Computed values

According to r²SCAN shifted to the HSE06 gap, huntite-type HoAl3(BO3)4 (remark: 4f levels left out) has a direct absorption edge (α = 1 μm⁻¹) of 7.60 eV, a calculated absorption onset relative to the band gap of 0.07 eV, a direct absorption edge (α = 10 μm⁻¹) of 8.26 eV, an α_direct at λ = 589 nm of 0.00 per μm and a theoretical maximum power conversion efficiency of a 0.5 μm thick solar cell from direct absorption of 0.0 %.